## H_i in amorphous Ga2O3, 180-atom sample no. 7, Fermi level at the conduction band minimum, against ½H2
DD-PBE0 results
remark: a learned potential made the glass; the activation energy is too high, to judge by measurements
sum of the lowest formation energy and the long-range migration barrier, charge +1: 1.62 eV

## interstitial H in amorphous InGaZnO4 of low density (5.24 g/cm³), 168-atom sample no. 8, Fermi level at the conduction band minimum, against ½H2
r²SCAN results
remark: a learned potential made the glass; the activation energy is too high, to judge by measurements
sum of the lowest formation energy and the long-range migration barrier, charge +1: 0.32 eV